An ordered monolayer of the thiol C11H24OS (R-SH → RS* + ½ H2, R = 11-hydroxyundecyl) on Cu(100) (clean surface) (Γ = 4.51 molecules nm⁻², 2/cell) was studied in optB88-vdW on rev-vdW-DF2 geometries (remark: this kind of calculation missed its lab check; without the metal adatoms that real thiolates bind; such changes were mostly too negative; noisy by about 0.05 eV), where its ΔWF upon coating equals -1.82 eV.